Calculated properties

pristine Ru(0001), reaction Ru(EtCp)2 → C14H17Ru* + H* (by C-H scission; Ru(EtCp)2 = bis(ethylcyclopentadienyl)ruthenium) at a full inhibitor layer of chlorotrimethylsilane (bound by SiMe3Cl → SiC3H8Cl* + ½ H2; 2.5 per nm²), less one molecule per cell,, 1.57 nm² surface unit cell, gas-phase pressure of 10 Pa by transition-state theory on optB88-vdW//r2SCAN+rVV10 (remark: not checked against measurements; the inhibitors move aside, over an unknown barrier; with estimated vibrations) -> kB T² d ln k/dT for the reaction from the adsorbed state at 250 °C 0.40 eV, log10[k(250 °C)/s⁻¹] for the adsorbed precursor state reacting 9.2, lg(k_rev/s⁻¹), T = 250 °C 7.9, log10 of the reaction probability per surface collision at 250 °C -0.7
OH-terminated amorphous InGaZnO₄ (6.9 OH nm⁻²), reaction O-H* + Ru(tmm)(CO)3 → O-Ru(CO)3(tmm·H)* (Ru(tmm)(CO)3 = tricarbonyl(trimethylenemethane)ruthenium) at a full inhibitor layer of aniline (bound by aniline + OH* → C6H6N* + H2O; 4.3 per nm²), less one molecule per cell,, 1.16 nm² surface unit cell, gas-phase pressure of 10 Pa by transition-state theory on optB88-vdW//r2SCAN+rVV10 (remark: not checked against measurements; one patch of a glass that a learned potential made; the slab has a lower form; with estimated vibrations) -> kB T² d ln k/dT for the reaction from the adsorbed state at 250 °C 2.02 eV, log10[k(250 °C)/s⁻¹] for the adsorbed precursor state reacting -6.6, log10 of the site-normalized forward reaction rate in s⁻¹ at 250 °C, treating the reaction as irreversible -12.4
(2×1)-reconstructed Si₀.₅Ge₀.₅(100) with each dimer atom capped by one H, reaction Ge-H* + Ru(EtCp)2 → Ge-Ru(EtCp)* + EtCpH (Ru(EtCp)2 = bis(ethylcyclopentadienyl)ruthenium), 1.22 nm² surface unit cell, gas-phase pressure of 10 Pa by transition-state theory on optB88-vdW//r2SCAN+rVV10 (remark: r2SCAN+rVV10 missed its lab check on sticking probabilities; one random arrangement of the alloy) -> kB T² d ln k/dT for the reaction from the adsorbed state at 250 °C 1.74 eV, log10[k(250 °C)/s⁻¹] for the adsorbed precursor state reacting -4.1, lg(k_rev/s⁻¹), T = 250 °C 7.6, log10 of the reaction probability per surface collision at 250 °C -14.4
amorphous MoO3 with 4.1 OH per nm² (a model of molybdenum's native oxide), reaction Ru(EtCp)2 → C14H17Ru* + H* (by C-H scission; Ru(EtCp)2 = bis(ethylcyclopentadienyl)ruthenium) at a full inhibitor layer of butanethiol (bound by BuSH + OH* → C4H9S* + H2O; 4.1 per nm²), 1.46 nm² cell, gas at 10 Pa by transition-state theory on rev-vdW-DF2//r2SCAN+rVV10 (remark: not checked against measurements; a higher saddle may lie on the way; a surface atom is drawn up, over an unknown barrier; from a constrained structure, not a true saddle; its electronic state is in doubt; one patch of a glass that a learned potential made; with estimated vibrations) -> kB T² d ln k/dT for the reaction from the adsorbed state at 250 °C 2.50 eV, log10[k(250 °C)/s⁻¹] for the adsorbed precursor state reacting -10.5, lg(k_rev/s⁻¹), T = 250 °C 5.6, log10 of the site-normalized forward reaction rate in s⁻¹ at 250 °C, treating the reaction as irreversible -17.7
TiN(111), with a full layer of O in the places of the next N, and H on one O in three, carrying the product of O-H* + Mo(MeCp)(CO)2(NO) → O-Mo(CO)2(NO)* + MeCpH, reaction Mo(CO)2(NO)* + H2 → Mo(CO)(NO)(H2)* + CO, 0.93 nm² surface unit cell, gas-phase pressure of 10 Pa by transition-state theory on r2SCAN+rVV10 (remark: not checked against measurements; a higher saddle may lie on the way) -> kB T² d ln k/dT for the reaction from the adsorbed state at 250 °C 1.53 eV, base-10 logarithm of the Arrhenius A factor for reaction from the adsorbed precursor state in s⁻¹ at 250 °C 10.7, log10[k(250 °C)/s⁻¹] for the adsorbed precursor state reacting -4.0, lg(k_rev/s⁻¹), T = 250 °C 6.6, log10 of the reaction probability per surface collision at 250 °C -16.8
wurtzite CoO(0001) with 5.7 bridging OH per nm² (a model of cobalt's native oxide), carrying the product of O-H* + Mo(NMe2)4 → O-Mo(NMe2)3* + HNMe2, reaction Mo(NMe2)3* + H2 → MoH(NMe2)2* + HNMe2, 1.40 nm² surface unit cell, gas-phase pressure of 10 Pa by transition-state theory on HSE06-D3(BJ)//r2SCAN+rVV10 (remark: not checked against measurements; a higher saddle may lie on the way; the precursor's own reaction is doubtful; the reference surface relaxed to a lower form) -> kB T² d ln k/dT for the reaction from the adsorbed state at 250 °C 0.70 eV, log10[k(250 °C)/s⁻¹] for the adsorbed precursor state reacting 4.5, log10 of the reaction probability per surface collision at 250 °C -8.5
pristine Cu(111), reaction C2F3O2* + H2O → CF3COOH + OH* at a full inhibitor layer of CF3COOH (bound by CF3COOH → C2O2F3* + ½ H2; 6.1 per nm²), 1.48 nm² surface unit cell, gas-phase pressure of 10 Pa by transition-state theory on optB88-vdW//r2SCAN+rVV10 (remark: r2SCAN+rVV10 missed its lab check on layers' densities and losses; includes a rearrangement of the surface) -> kB T² d ln k/dT for the reaction from the adsorbed state at 250 °C 0.69 eV, log10[k(250 °C)/s⁻¹] for the adsorbed precursor state reacting 6.5
OH-terminated amorphous Al₂O₃ (7.2 OH nm⁻²), reaction [C8H17O3P]H* + MoO2Cl2 → [C8H17O3P]MoO2Cl* + HCl at a full inhibitor layer of octylphosphonic acid (bound by OctPO3H2 → OctPO3H2*; 4.5 per nm²), 1.11 nm² surface unit cell, gas-phase pressure of 10 Pa by transition-state theory on r2SCAN+rVV10 (remark: not checked against measurements; from a constrained structure, not a true saddle; one patch of a glass that a learned potential made; the constraint may raise the top; the products lie above the transition state; the reference layer relaxed to a lower form; the slab has a lower form; with estimated vibrations) -> kB T² d ln k/dT for the reaction from the adsorbed state at 400 °C 1.25 eV, base-10 logarithm of the Arrhenius A factor for reaction from the adsorbed precursor state in s⁻¹ at 400 °C 12.4, log10[k(400 °C)/s⁻¹] for the adsorbed precursor state reacting 3.0, log10 of the reaction probability per surface collision at 400 °C -11.8
pristine W(110), reaction SiH2(NEt2)2 → SiH2(NEt2)* + NEt2* (SiH2(NEt2)2 = bis(diethylamino)silane) at a full inhibitor layer of butanethiol (bound by BuSH → C4H9S* + ½ H2; 6.1 per nm²), 1.48 nm² surface unit cell, gas-phase pressure of 10 Pa by transition-state theory on optB88-vdW//r2SCAN+rVV10 (remark: not checked against measurements; from a constrained structure, not a true saddle; the inhibitors move aside, over an unknown barrier; with estimated vibrations) -> kB T² d ln k/dT for the reaction from the adsorbed state at 250 °C 9.42 eV, log10[k(250 °C)/s⁻¹] for the adsorbed precursor state reacting -78.5, log10 of the reaction probability per surface collision at 250 °C -92.1
H-capped silicon (100)-(2×1) surface, one H on each atom of the dimers, reaction Si-H* + MoO2Cl2 → Si-(MoO2Cl2·H)*, 1.18 nm² surface unit cell, gas-phase pressure of 10 Pa by transition-state theory on optB88-vdW//r2SCAN+rVV10 (remark: r2SCAN+rVV10 missed its lab check on sticking probabilities; a lower, reacted state exists; with estimated vibrations) -> kB T² d ln k/dT for the reaction from the adsorbed state at 250 °C 0.67 eV, log10[k(250 °C)/s⁻¹] for the adsorbed precursor state reacting 5.5, lg(k_rev/s⁻¹), T = 250 °C 5.0, log10 of the site-normalized forward reaction rate in s⁻¹ at 250 °C, treating the reaction as irreversible -2.8
OH-terminated amorphous HfO₂ (6.7 OH nm⁻²), reaction O-H* + GaCl3 → O-GaCl2* + HCl at a full inhibitor layer of (dimethylamino)trimethylsilane (bound by SiMe3(NMe2) + H* → SiC3H9* + C2H7N; 2.5 per nm²), 1.19 nm² surface unit cell, gas-phase pressure of 10 Pa by transition-state theory on HSE06-D3(BJ)//r2SCAN+rVV10 (remark: not checked against measurements; from a constrained structure, not a true saddle; one patch of a glass that a learned potential made; the top may be a constrained point on the way into the layer; with estimated vibrations) -> kB T² d ln k/dT for the reaction from the adsorbed state at 250 °C 1.58 eV, log10[k(250 °C)/s⁻¹] for the adsorbed precursor state reacting -2.1, log10 of the reaction probability per surface collision at 250 °C -1.0
clean (001) surface of C54-TiSi₂, reaction C2H3O2* + H2O → AcOH + OH* at a full inhibitor layer of acetic acid (bound by AcOH → C2H3O2* + H*; 3.2 per nm²), 1.57 nm² surface unit cell, gas-phase pressure of 10 Pa by transition-state theory on rev-vdW-DF2//r2SCAN+rVV10 (remark: r2SCAN+rVV10 missed its lab check on layers' densities and losses; includes a rearrangement of the surface; the slab has a lower form) -> kB T² d ln k/dT for the reaction from the adsorbed state at 250 °C 0.55 eV, log10[k(250 °C)/s⁻¹] for the adsorbed precursor state reacting 7.2
OH-passivated 4H-SiC(0001) (one Si–OH bond per topmost Si), reaction O-H* + Ru(PhEt)(Et-chd) → O-Ru(PhEt)(Et-chd·H)* (Ru(PhEt)(Et-chd) = (1-ethyl-1,4-cyclohexadiene)(ethylbenzene)ruthenium), 0.98 nm² surface unit cell, gas-phase pressure of 10 Pa by transition-state theory on rev-vdW-DF2//r2SCAN+rVV10 (remark: this method missed its lab check on sticking probabilities; a lower path may exist; crowded by its periodic images; on the hexagonally stacked one of this polytype's two terraces) -> kB T² d ln k/dT for the reaction from the adsorbed state at 250 °C 1.90 eV, log10[k(250 °C)/s⁻¹] for the adsorbed precursor state reacting -5.4, lg(k_rev/s⁻¹), T = 250 °C 9.0, log10 of the site-normalized forward reaction rate in s⁻¹ at 250 °C, treating the reaction as irreversible -13.0
Cu native-oxide surrogate, Cu₂O(100) with 5.6 bridging OH per square nanometer, reaction O-H* + HfCl4 → O-HfCl3* + HCl at a full inhibitor layer of ethanol (bound by EtOH + OH* → C2H5O* + H2O; 5.6 per nm²), less one molecule per cell,, 1.43 nm² surface unit cell, gas-phase pressure of 10 Pa by transition-state theory on r2SCAN+rVV10 (remark: not checked against measurements; with estimated vibrations) -> kB T² d ln k/dT for the reaction from the adsorbed state at 250 °C 0.86 eV, lg(k_rev/s⁻¹), T = 250 °C 10.1, log10 of the reaction probability per surface collision at 250 °C -2.8
pristine Ir(111), reaction Hf(NMe2)4 → C8H23HfN4* + H* (by C-H scission; Hf(NMe2)4 = tetrakis(dimethylamido)hafnium) at a full inhibitor layer of aniline (bound by aniline → aniline*; 1.3 per nm²), less one molecule per cell,, 1.59 nm² surface unit cell, gas-phase pressure of 10 Pa by transition-state theory on optB88-vdW//r2SCAN+rVV10 (remark: not checked against measurements; with estimated vibrations) -> kB T² d ln k/dT for the reaction from the adsorbed state at 250 °C 0.63 eV, log10[k(250 °C)/s⁻¹] for the adsorbed precursor state reacting 7.0, lg(k_rev/s⁻¹), T = 250 °C 4.8, log10 of the reaction probability per surface collision at 250 °C 0.0
hydroxylated monoclinic ZrO2(-111), with 4.5 bridging OH per nm², carrying the product of O-H* + MoO2(acac)2 → O-MoO2(acac)* + Hacac, reaction MoO2(acac)* + H2 → MoHO2* + Hacac, 1.33 nm² cell, gas at 10 Pa by transition-state theory on HSE06-D3(BJ)//r2SCAN+rVV10 (remark: not checked against measurements) -> kB T² d ln k/dT for the reaction from the adsorbed state at 250 °C 1.48 eV, log10[k(250 °C)/s⁻¹] for the adsorbed precursor state reacting -2.7, lg(k_rev/s⁻¹), T = 250 °C 7.0, Ea,des of the gaseous product at 250 °C (Arrhenius) 0.69 eV, decadic logarithm of the rate constant for release of the gaseous product from the surface in s⁻¹ at 250 °C 11.2, log10 of the reaction probability per surface collision at 250 °C -15.6
amorphous WO3 with 4.1 OH per nm² (a model of tungsten's native oxide), carrying the product of O-H* + RuCpEt(CO)2 → O-Ru(C5H5)(CO)2* + C2H6, reaction Ru(C5H5)(CO)2* + H2 → RuH(C5H5)(CO)2* + H* (with that H on an atom that held the fragment, and then RuC7H6O2 leaves to the gas), 1.46 nm² surface unit cell, gas-phase pressure of 10 Pa by transition-state theory on HSE06-D3(BJ)//r2SCAN+rVV10 (remark: not checked against measurements; one patch of a glass that a learned potential made; the precursor's own reaction is doubtful) -> kB T² d ln k/dT for the reaction from the adsorbed state at 250 °C 1.18 eV, log10[k(250 °C)/s⁻¹] for the adsorbed precursor state reacting 1.0, lg(k_rev/s⁻¹), T = 250 °C 2.8, Ea,des of the gaseous product at 250 °C (Arrhenius) 0.94 eV, decadic logarithm of the rate constant for release of the gaseous product from the surface in s⁻¹ at 250 °C 8.9, log10 of the reaction probability per surface collision at 250 °C -12.2
clean distorted cubic-phase TaN(100), reaction [C2H3O2]* + Ta(NMe2)5 → NMe2* + [C2H3O2]Ta(NMe2)4* (Ta(NMe2)5 = pentakis(dimethylamido)tantalum) at a full inhibitor layer of acetic acid (bound by AcOH → C2H3O2* + ½ H2; 5.2 per nm²), 1.54 nm² surface unit cell, gas-phase pressure of 10 Pa by transition-state theory on optB88-vdW//r2SCAN+rVV10 (remark: not checked against measurements; a structure isn't fully relaxed; from a constrained structure, not a true saddle; its electronic state is in doubt; the ideal slab's distortion is peculiar to this cell; with estimated vibrations) -> kB T² d ln k/dT for the reaction from the adsorbed state at 250 °C 3.93 eV, log10[k(250 °C)/s⁻¹] for the adsorbed precursor state reacting -27.7
OH-terminated amorphous SiO₂ (4.1 OH nm⁻²), reaction O-H* + AlHMe2 → O-AlHMe* + CH4 (AlHMe2 = hydridodimethylaluminium), 1.45 nm² surface unit cell, gas-phase pressure of 10 Pa by transition-state theory on r2SCAN+rVV10 (remark: this method missed its lab check on sticking probabilities; one patch of a glass that a learned potential made; the slab has a lower form) -> kB T² d ln k/dT for the reaction from the adsorbed state at 250 °C 0.24 eV, base-10 logarithm of the Arrhenius A factor for reaction from the adsorbed precursor state in s⁻¹ at 250 °C 12.4, log10[k(250 °C)/s⁻¹] for the adsorbed precursor state reacting 10.1, lg(k_rev/s⁻¹), T = 250 °C 1.4, log10 of the reaction probability per surface collision at 250 °C 0.0
bare TiC(100) slab, reaction RuCp2 → C10H9Ru* + H* (by C-H scission; RuCp2 = bis(cyclopentadienyl)ruthenium), 1.21 nm² surface unit cell, gas-phase pressure of 10 Pa by transition-state theory on optB88-vdW//r2SCAN+rVV10 (remark: r2SCAN+rVV10 missed its lab check on sticking probabilities) -> kB T² d ln k/dT for the reaction from the adsorbed state at 250 °C 0.85 eV, log10[k(250 °C)/s⁻¹] for the adsorbed precursor state reacting 4.1, lg(k_rev/s⁻¹), T = 250 °C -1.1, log10 of the site-normalized forward reaction rate in s⁻¹ at 250 °C, treating the reaction as irreversible -2.0
pristine Rh(111), reaction Ru(EtCp)2 → Ru(EtCp)* + EtCp* (Ru(EtCp)2 = bis(ethylcyclopentadienyl)ruthenium), 0.99 nm² surface unit cell, gas-phase pressure of 10 Pa by transition-state theory on rev-vdW-DF2//r2SCAN+rVV10 (remark: this method missed its lab check on sticking probabilities; a higher saddle may lie on the way; crowded by its periodic images; its electronic state is in doubt; r2SCAN+rVV10's magnetism here may be an artefact; the adsorbed molecule has a nearly broken bond) -> kB T² d ln k/dT for the reaction from the adsorbed state at 250 °C 0.15 eV, log10[k(250 °C)/s⁻¹] for the adsorbed precursor state reacting 11.8
a-Si₃N₄ with 4.3 NH₂/nm² and 4.3 NH/nm², reaction [C8H18O3P]* + Mo(CO)6 → [C8H18O3P]Mo(CO)5* + CO at a full inhibitor layer of octylphosphonic acid (bound by OctPO3H2 + NH2* → PC8H18O3* + NH3; 4.3 per nm²), less one molecule per cell,, 1.16 nm² surface unit cell, gas-phase pressure of 10 Pa by transition-state theory on HSE06-D3(BJ)//r2SCAN+rVV10 (remark: not checked against measurements; its edge-sharing tetrahedra may be unusually reactive; one patch of a glass that a learned potential made; the reference layer relaxed to a lower form; the slab has a lower form; with estimated vibrations) -> kB T² d ln k/dT for the reaction from the adsorbed state at 250 °C 2.01 eV, log10[k(250 °C)/s⁻¹] for the adsorbed precursor state reacting -7.1, lg(k_rev/s⁻¹), T = 250 °C 4.4, log10 of the reaction probability per surface collision at 250 °C -19.5
(0001) facet of wurtzite-type ZnO bearing 5.6 bridging hydroxyl (OH) groups per square nanometer, reaction [C4H9S]* + MoO2Cl2 → Cl* + [C4H9S]MoO2Cl at a full inhibitor layer of butanethiol (bound by BuSH + OH* → C4H9S* + H2O; 5.5 per nm²), less one molecule per cell,, 1.44 nm² surface unit cell, gas-phase pressure of 10 Pa by transition-state theory on r2SCAN+rVV10 (remark: not checked against measurements; from a constrained structure, not a true saddle; the polar slab has an unscreened field; the top may be a constrained point on the way into the layer; with estimated vibrations) -> kB T² d ln k/dT for the reaction from the adsorbed state at 400 °C 0.69 eV, base-10 logarithm of the Arrhenius A factor for reaction from the adsorbed precursor state in s⁻¹ at 400 °C 11.1, log10[k(400 °C)/s⁻¹] for the adsorbed precursor state reacting 5.9, log10 of the reaction probability per surface collision at 400 °C -8.5
amorphous Ta2O5 with 4.7 OH per nm², reaction O-H* + MoCp2H2 → O-MoH(C5H5)2* + H2 (MoCp2H2 = bis(cyclopentadienyl)dihydridomolybdenum), 1.27 nm² cell, gas at 10 Pa by transition-state theory on HSE06-D3(BJ)//r2SCAN+rVV10 (remark: r2SCAN+rVV10 missed its lab check on sticking probabilities; a lower path may exist; a structure isn't fully relaxed; one patch of a glass that a learned potential made; the slab has a lower form) -> kB T² d ln k/dT for the reaction from the adsorbed state at 250 °C 1.58 eV, log10[k(250 °C)/s⁻¹] for the adsorbed precursor state reacting -2.4, lg(k_rev/s⁻¹), T = 250 °C -0.5, log10 of the reaction probability per surface collision at 250 °C -5.8
pristine Co(0001), reaction Si(nPr)(OMe)3 → C6H15O3Si* + H* (by C-H scission; Si(nPr)(OMe)3 = trimethoxy(propyl)silane), 1.47 nm² surface unit cell, gas-phase pressure of 10 Pa by transition-state theory on rev-vdW-DF2//r2SCAN+rVV10 (remark: this method missed its lab check on sticking probabilities) -> kB T² d ln k/dT for the reaction from the adsorbed state at 250 °C 0.65 eV, log10[k(250 °C)/s⁻¹] for the adsorbed precursor state reacting 6.4, lg(k_rev/s⁻¹), T = 250 °C 6.0, log10 of the reaction probability per surface collision at 250 °C -3.0